Simulation summary

According to rev-vdW-DF2, SiAsS (space group P-1) has a calculated smallest direct gap of 1.757 eV.